First-principles data

Within vdW-DF2, CeNi2Al3 (P6/mmm) is found to have a magnetic moment of 0.0 Bohr magnetons per atom.
Within RPBE, CuCrO2 (R-3m) (remark: in its own antiferromagnetic order) is found to have a magnetic moment of 0.0 Bohr magnetons per atom.
ZnMn2O4 (I41/amd) was studied in revPBE+D3 (remark: in its own antiferromagnetic order), where its magnetic moment equals 0.0 Bohr magnetons per atom.
Within SCAN, B2 RuAl is found to have a magnetic moment of 0.0 Bohr magnetons per atom.
Cr3Si-type V3Ge was studied in revPBE, where its magnetic moment equals 0.0 Bohr magnetons per atom.
Ta (Im-3m) was studied in rev-vdW-DF2, where its magnetic moment equals 0.0 Bohr magnetons per atom.
NaCl-type YbP was studied in revPBE, where its magnetic moment equals 0.0 Bohr magnetons per atom.
Rb2CuCl4 (Cmce) was studied in AM05, where its magnetic moment equals 0.1 Bohr magnetons per atom.